Simulation summary

## amorphous InGaZnO4, O atom (bonded to 1 In, 1 Ga and 2 Zn; 2.79 Å from the defect) at interstitial H (charge -1; as a hydroxyl; nearest metals Zn at 2.5 Å, Ga at 2.6 Å, Ga at 2.6 Å, Zn at 2.7 Å and In at 3.0 Å)
LAK on r²SCAN geometries results
remark: such values missed their lab check; a learned potential made the glass; it may ionize in a larger cell; metals trap two of the electrons, and in HSE06 such forms are almost never as stable as charge +1; includes a lasting rearrangement of the glass
quadrupole coupling C_Q of ¹⁷O: -2.54 MHz